DFT results

BEEF-vdW on rev-vdW-DF2 geometries run on bare Cu(100), ordered monolayer of the carboxylic acid C7H6O2 (R-COOH → RCOO* + ½ H2, R = phenyl) (remark: not checked against measurements; a small difference, which magnifies errors) finished: grafting energy per additional molecule between grafting densities of 3.94 and 4.51 nm⁻² (negative = favourable) = -1.2 eV, grafting energy per additional molecule between grafting densities of 4.51 and 5.26 nm⁻² (negative = favourable) = 0.3 eV
HSE run on low quartz (SiO₂), magnesium on the silicon site (MgSi), total magnetic moment 0 μB for q = 0 and 1 μB for q = -1 (remark: it has rearranged away from the named sites; a lower electronic state was found; such energies were too low in their lab check) finished: vertical photoionization energy for hole emission from charge state 0 = 7.78 eV
PBEsol ΔSCF on r²SCAN+rVV10 geometries run on clean Ru(0001) surface, C atom (bonded to H and 2 C, and to Ru of the surface) of intact adsorbed hexafluoroacetylacetone (enol), θ = 0.99 nm⁻² (remark: its lab check passed, but had no case like this) finished: C 1s core-electron binding energy (CEBE) from E_F on a scale anchored to one measured line = 284.47 eV
transition-state theory on ωB97M-V//r²SCAN+rVV10 run on a-Al₂O₃ slab with 7.2 surface OH per nm², MoO2Cl2 adsorbed on a full inhibitor layer of dichlorodimethylsilane (bound by SiMe2Cl2 + H* → SiC2H6Cl* + HCl; 3.6 per nm²), less one molecule per cell,, 1.11 nm² of surface per supercell (remark: not checked against measurements; one patch of a glass that a learned potential made; the slab has a lower form; with estimated vibrations) finished: E_a(molecular desorption, 400 °C) in the Arrhenius rate law = 0.54 eV, common logarithm of k_des in s⁻¹ for the molecularly adsorbed species leaving intact at 250 °C = 11.2, common logarithm of k_des in s⁻¹ for the molecularly adsorbed species leaving intact at 400 °C = 12.4, common logarithm of k_des in s⁻¹ for the molecularly adsorbed species leaving intact at 550 °C = 13.1
LAK on r²SCAN geometries run on low-density amorphous InGaZnO₄ (4.75 g/cm³), Zn atom (bonded to 4 O at 1.89 to 2.14 Å), quenched structure 8, no defects (remark: such values missed their lab check; a learned potential made the glass) finished: C_Q(⁶⁷Zn) = 31.0 MHz
ωB97X-D3(BJ) run on gaseous AlH2(iPr)⁺, doublet, cation of: dihydrido(isopropyl)aluminium finished: Al–H interatomic distance (central atom to ligand) = 1.556 angstrom, Al–C interatomic distance (central atom to ligand) = 2.176 angstrom, smallest C–Al–H bond angle = 107 deg, maximum C-Al-H angle = 108 deg, hydrogen–aluminum–hydrogen angle = 145 deg
PBEsol at r²SCAN's lattice run on diamond cubic Si (Fd-3m), C on Si's site next to interstitial N, charge 0, C1 symmetry, local vibrational mode: the 2nd highest of 5 finished: harmonic wavenumber for a supercell of 64 lattice sites with single-k-point sampling = 742 cm⁻¹
HSE run on monoclinic HfO₂, magnesium on the hafnium site (MgHf), charge -1, spin 1/2, about C1 symmetry, nucleus: O with 3 Hf at 2.04 to 2.18 Å, 2.71 Å from the atom with the most spin (remark: this charge is never the stable one) finished: isotropic hyperfine interaction with the oxygen-17 nucleus = -10.4 MHz, ¹⁷O anisotropic HFCC A_aniso (A∥ = A_iso + 2A_aniso) = -8.09 MHz, N↑ − N↓ in the atom's Voronoi cell = 0.045 electrons, s-orbital spin population in the atom's PAW sphere = 0.002 electrons, N_p↑ − N_p↓ in the atom's PAW sphere = 0.041 electrons
r²SCAN on HSE06 geometries run on 2H-AlN, aluminum-on-nitrogen antisite defect (AlN), charge 0, spin 1, about C3v symmetry, nucleus: Al with 3 N at 1.86 to 1.87 Å and 1 Al at 2.32 Å, 2.32 Å from the atom with the most spin, mean of 3 alike (remark: the isotropic part lacks core polarization) finished: ²⁷Al isotropic hyperfine coupling constant = 116 MHz, b(²⁷Al) = (A_∥ − A_iso)/2 = 13.9 MHz
transition-state theory on rev-vdW-DF2//r²SCAN+rVV10 (no better than guessing on published processes) run on bare W(110) vs. amorphous Si₃N₄, NH₂ and NH densities 4.3 and 4.3 nm⁻², initial uptake of bis(diethylamino)silane after the inhibitor (dimethylamino)trimethylsilane (100 Pa; a layer with a one-molecule gap in each cell wherever it stays), precursor partial pressure 10 Pa (remark: this method missed its lab check on sticking probabilities; first steps on ideal surfaces, not a film's selectivity; one patch of a glass that a learned potential made; the slab has a lower form; this approach missed its lab check on selectivity; uptake on W(110) may be too high) finished: base-10 logarithm of the uptake rate on W(110) relative to Si₃N₄ at 150 °C = 13.5, base-10 logarithm of the uptake rate on W(110) relative to Si₃N₄ at 250 °C = 12.4, base-10 logarithm of the uptake rate on W(110) relative to Si₃N₄ at 350 °C = 11.6
RPBE at r²SCAN's lattice run on zinc-blende InP (F4̄3m), interstitial hydrogen atom adjacent to an indium vacancy (Hᵢ–V(In)), charge -2, C3v symmetry, local vibrational mode: the highest of 3, mainly a stretch of P-H finished: harmonic wavenumber for a supercell of 64 lattice sites with single-k-point sampling = 2320 cm⁻¹
rev-vdW-DF2//r²SCAN+rVV10 run on β-Si₃N₄(0001) surface terminated with 6.0 OH nm⁻² and 6.0 NH nm⁻², reaction BuSH → SBu* + H* (by S-H scission, opening one of the surface's Si-N bonds; BuSH = butanethiol), 1.50 nm² of surface per supercell (remark: not checked against measurements; the slab has a lower form) finished: ΔE_r for forming the adsorbed products from the non-interacting reactants = 1.12 eV
harmonic transition-state theory on r²SCAN+rVV10//rev-vdW-DF2 run on conversion of adsorbed C5H4Et and one O adatom into the adsorbates cyclo[C(CH₂CH₂)CHCHCHCH] and OH on Mo(110) (remark: the same calculation in rev-vdW-DF2 missed its lab check on barriers) finished: log10(k_f/s⁻¹) at 200 °C, per site at unit coverages = -0.4, log10(k_f/s⁻¹) at 300 °C, per site at unit coverages = 1.8, log10(k_f/s⁻¹) at 400 °C, per site at unit coverages = 3.3, log10 k_b (s⁻¹ per site, unit coverages) at 300 °C = 6.8
harmonic transition-state theory on r²SCAN+rVV10//rev-vdW-DF2 run on surface reaction SiBr* + H* → HBr* + Si* on the Si-terminated tetragonal MoSi₂(112) surface (remark: the same calculation in rev-vdW-DF2 missed its lab check on barriers) finished: log10 k_b (s⁻¹ per site, unit coverages) at 300 °C = 11.1
rev-vdW-DF2 run on Se-substitutional Au in freestanding ML 1T-PtSe₂ (remark: depends on the cell's size; not checked against measurements) finished: formation energy when neutral (from fcc Au and solid Se) = 1.96 eV
DD-r²SCAN run on monoclinic ZrO₂, cadmium on the zirconium site (CdZr), lowest-energy configuration for each charge state (remark: not checked against measurements) finished: (2-/0) charge transition level above the VBM = 1.65 eV, ∂(ε(0/-2) − E_VBM)/∂P = 4 meV/GPa, d(E_C − E_T)/dp, 0/-2 level = -2 meV/GPa
r²SCAN+rVV10 run on pseudomorphic Pt on V(100) finished: equibiaxial mismatch strain ε_xx = ε_yy relative to the film's own fcc (100) (tensile > 0) = 7.2 %, pseudomorphic biaxial strain against a bcc (100) layer at unchanged atomic volume (positive if stretched) = -4.5 %
r²SCAN (VASP) run on BAs (F-43m), Tl on B's site at the coherent twin boundary on (111), a rotation twin, charge 0 finished: V_rel (far from the fault) = 25.6 Å³
LDA on r²SCAN+rVV10 geometries run on (0001)-oriented wurtzite Al₀.₆₇Sc₀.₃₃N between short-circuited nitrogen-terminated NbN(111) electrodes, 8-cation-layer film, minority cations ordered in zigzag chains, NaCl-type NbN electrodes strained to the film's lattice, monodomain, sharp interfaces (remark: not checked against measurements; the electrode is strained by up to 5.0%; an electrode reconstructed) finished: out-of-plane electric field in the film (negative when opposite to the polarization) = -0.7 MV/cm
HISS + transition-state theory with a kT/h prefactor run on SiO2 on Si(001) (model 2), Si dangling bond (backed by three Si, a centre of the Pb family) near the interface, 1.1 Å into the Si from interface 1, total charge 0, reaction: Si• + H2 → Si-H + H (remark: one path at one site in one model; the released atom ends up bonded, not free; the same calculation in HSE06 missed its lab check) finished: log10(k_forward [s⁻¹]), ZPE included, at 125 °C = 0.6, log10(k_forward [s⁻¹]), ZPE included, at 400 °C = 5.8
harmonic transition-state theory on r²SCAN+rVV10//rev-vdW-DF2 run on surface reaction Al(CH₃)ClI_ads → Al(CH₃)Cl_ads + I_ads on Al₃Sc(111), Al/Sc termination (remark: the same calculation in rev-vdW-DF2 missed its lab check on barriers) finished: log10(k_f/s⁻¹) at 200 °C = 11.9, log10(k_f/s⁻¹) at 300 °C = 12.1, log10(k_f/s⁻¹) at 400 °C = 12.2, log10 k_b (s⁻¹ per site, unit coverages) at 300 °C = 10.2, log10 of the reaction probability per gas-surface collision at 300 °C = 0.0
r²SCAN+rVV10 run on rutile TiO2 with 3 Ce for Ti in 8 formula units, one quasi-random cell, stress-free, space group C2 (remark: not checked against measurements) finished: proportion of the valence band edge derived from oxygen states = 0.97, fractional contribution of cerium to the conduction band edge = 0.99
HSE run on hexagonal La₂O₃ (P3̄m1), aluminum on the lanthanum site (AlLa), charge -1, spin 1/2, about Cs symmetry, nucleus: La with 7 O at 2.41 to 2.94 Å, with the most spin, mean of 2 alike (remark: hardly checked against measurements for such a metal; the cell is far too small for this state; the orbital term is left out, and may be large; the isotropic part lacks core polarization) finished: ¹³⁹La isotropic hyperfine coupling constant = 19.9 MHz, lanthanum-139 axial hyperfine parameter b (with A∥ = a + 2b) = 8.81 MHz
optB88-vdW//rev-vdW-DF2 run on Cp adsorbed on Co(0001) (remark: the same calculation in rev-vdW-DF2 missed its lab check) finished: E_form using CH₄ gas and H₂ gas as references = 4.37 eV
RPBE//rev-vdW-DF2 run on SiBrI adsorbate on NbSi₂(101̄2), Si-terminated (remark: the same calculation in rev-vdW-DF2 missed its lab check; some starts fell apart, so it may be short-lived) finished: formation energy referenced to gas-phase HBr, SiH₄, HI and H₂ = -1.47 eV